| Formula | Space group | System | Functional | Remark | Result |
|---|---|---|---|---|---|
| trigonal AgNbS4Ta | P3m1, no. 156 | - | r2SCAN+rVV10 | - | layer exfoliation energy 25.0 meV/Å²; E_exfoliation 35 meV per atom; exfoliation energy for a more favorable stacking order 27.0 meV/Å²; density of states D(EF) of the free-standing layer 0.34 per eV per atom; vacuum level difference between the two sides of the monolayer 0.15 eV |
| tetragonal AgCuO4Sr2(110) surface | P4/mmm, no. 123 | AgCuO2-terminated, with O beneath | r2SCAN | - | work function Φ 5.72 eV |
| Y4Si2O7S3 | I41/amd | Y vacancy, site 16h at 0 0.01 0.34 | r2SCAN with HSE06 band edges | further charges may be stable | (2-/1+) thermodynamic transition level above the valence band edge 0.73 eV; (2-/1+) thermodynamic transition level below the conduction band edge 2.80 eV; (3-/2-) thermodynamic transition level above the valence band edge 1.14 eV; (3-/2-) thermodynamic transition level below the conduction band edge 2.39 eV |
| cubic CCo3Sc(111) surface | Pm-3m, no. 221 | terminated by half a plane of C, with ScCo3 beneath | r2SCAN | - | work function Φ 4.24 eV |
| tetragonal BaGe3Ir(101) surface | I4mm, no. 107 | terminated by half a plane of Ba, with Ge and Ir beneath and, on the other side, terminated by half a plane of Ba, with Ge and Ge beneath | r2SCAN | - | γ_avg 0.94 J/m2; azimuthally averaged mean surface stress (tensile > 0) 1.6 N/m |
| trigonal Al3Ge2O14SbSr3 | P321, no. 150 | Mn_Sb center | r2SCAN with HSE06 band edges | further charges may be stable | zero-phonon line for electron capture in charge state 0 3.98 eV; Franck–Condon shift for electron capture at charge 0 0.70 eV; mean phonon energy of the q → q − 1 electron-capture transition with q = 0 82 meV; lower-bound Huang-Rhys factor for capture of an electron by the defect with charge 0 8.5; classical NMP barrier (e⁻ capture, initial charge state 0) 3.84 eV; free-to-bound emission peak (radiative electron capture, initial q = 0) 3.28 eV |
| InMoO4 | P21/c | (100) surface, ending in O over Mo, from the bulk band edges | HSE06 | - | ionisation energy 7.97 eV |
| monoclinic ordered Hf0.5Zr0.5O2 | Pc, no. 7 | V_O-Al_Hf associate, modeled as an ordered alloy | PBE0 | - | (1+/2+) thermodynamic transition level above the valence band edge 0.92 eV; (0/1+) thermodynamic transition level above the valence band edge 4.54 eV; (1-/0) thermodynamic transition level above the valence band edge 4.69 eV; (3-/1-) thermodynamic transition level above the valence band edge 5.89 eV |
| orthorhombic Ca2Ga2O5(010) surface | Ima2, no. 46 | terminated by half a plane of O, with O beneath, from the bulk band edges | r2SCAN | - | electron affinity χ 3.52 eV |
| tetragonal Fe4Ge2Y(001) surface | P4_2/mnm, no. 136 | Fe4Ge2Y-terminated, with Fe4Ge2Y beneath | r2SCAN | - | surface energy 1.64 J/m2 |
| monoclinic Cu2MgO8V2(001) surface | P2_1/c, no. 14 | O-terminated, with Mg beneath, from the bulk band edges | r2SCAN | - | electron affinity χ 5.32 eV |
| Ba4ZrN4 | P-1 | (001) surface, ending in Ba over BaN2, from the bulk band edges | r2SCAN | The ionisation energy lies outside the usual range, so it may be wrong | electron affinity χ -0.22 eV |
| zinc-blende Si0.5Ge0.5 | - | P_Si-P_Si associate, modeled as an ordered alloy | HSE06 | P_Si–P_Si(+2) can rearrange into a lower defect; P_Si–P_Si can rearrange into a lower defect | net magnetic moment of the defect with charge +2 0 μB |
| cubic F6K2MoNa(210) surface | Fm-3m, no. 225 | terminated by half a plane of K2F2, with NaMoF4 beneath, from the bulk band edges | r2SCAN+U | - | ionisation energy 4.28 eV |
| cubic CoSSb(210) surface | P2_13, no. 198 | Co-terminated, with Sb2S2 beneath, from the bulk band edges | r2SCAN | - | ionisation energy 5.14 eV |
| beta-Ga2O3 | C2/m, no. 12 | Zn_Ga-Si_Ga associate | HSE06 | - | binding energy for Si_Ga^• + Zn_Ga^× -> (Si_Ga-Zn_Ga)^• (positive if bound) 0.29 eV; binding energy for Si_Ga^• + Zn_Ga′ -> (Si_Ga-Zn_Ga)^× (positive if bound) 0.55 eV |